Computed values

[B2GP-PLYP-D3(BJ)//ωB97X-D3(BJ)] dissociative attachment of a free electron to P(O)H2 (gas phase, products PH2⁻ and O) (remark: not checked against measurements): reaction threshold energy from thermochemistry at 0 K = 3.48 eV